Calculated properties

Within r2SCAN + SOC, Cu₃Ni₇ (space group C2/m, No. 12) is found to have a magnetic anisotropy constant of 0.061 MJ/m³ and a magnetic anisotropy energy of 0.0058 meV per magnetic atom. SrPd4Pt (space group Cmmm) was studied in r2SCAN meta-GGA, where its field gradient Vzz (Pt) equals 8.17 ×10²¹ V/m² and its field gradient's asymmetry (Pt) equals 0.78.